Calculated properties

PET-MAD-S 1.6 (machine-learned potential) run on zinc-blende GaSb (F4̄3m), (110) surface, 8.6 Å thick finished: surface energy = 0.57 J/m2
RPBE run on CsCl-type AlPd, (110) surface, 6.5 Å thick finished: surface energy = 1.07 J/m2
PET-MAD-S 1.6+D3(BJ) (machine-learned potential) run on ordered Hf₀.₅Zr₀.₅O₂ (P2₁), (001) surface, 15.7 Å thick finished: surface energy = 3.07 J/m2
PET-MAD-S 1.6 (machine-learned potential) run on NNbTa (P4/nmm), (100) surface, 7.9 Å thick finished: surface energy = 2.86 J/m2
PBE run on CoAuIn2Al2 (R-3m), (11-20) surface, 6.3 Å film finished: surface energy = 0.97 J/m2
vdW-DF-cx run on InGaTe2 (R-3m), (11-20) surface, 4.3 Å film finished: surface energy = 0.33 J/m2
PBE run on double perovskite Ba₂O₆TaY (Fm3̄m), (110) surface, 12.0 Å thick finished: surface energy = 1.25 J/m2
PBEsol run on CKO₂ (Pbam), (010) surface, 16.6 Å thick (remark: doubtful: it includes the strain energy of another functional's geometry) finished: surface energy = 1.49 J/m2
LDA run on CrB-type CaSi, (100) surface, 4.5 Å thick (remark: doubtful: it includes the strain energy of another functional's geometry) finished: surface energy = 1.17 J/m2
r2SCAN run on AsCaLi (P6̄2m), (101̄0) surface, 12.4 Å thick (remark: doubtful: it includes the strain energy of another functional's geometry) finished: surface energy = 1.00 J/m2
r2SCAN+rVV10 run on c-BN, (110) surface, 11.5 Å thick (remark: doubtful: it includes the strain energy of another functional's geometry) finished: surface energy = 3.30 J/m2
PBEsol run on ordered Zr₀.₂Ti₀.₈N (Immm), (001) surface, 7.6 Å thick finished: surface energy = 2.97 J/m2
PBE run on Al₆Co (Immm), (110) surface, 11.3 Å thick finished: surface energy = 0.94 J/m2
PBEsol run on TiGeSi (C2/c), (001) surface, 10.8 Å film finished: surface energy = 1.91 J/m2
PBEsol run on ordered Mg₀.₅Zn₀.₅O (P4/mmm), (110) surface, 17.0 Å thick finished: surface energy = 0.87 J/m2
PBEsol run on GaN₃Sc₂ (Immm), (010) surface, 4.5 Å thick (remark: doubtful: it includes the strain energy of another functional's geometry) finished: surface energy = 1.13 J/m2